Computed values

When LiI [Fm-3m] is calculated with PBE, the highest phonon frequency as q → 0 including the nonanalytic term is 268 cm-1 and the ωLO(q → 0) is 268 cm-1.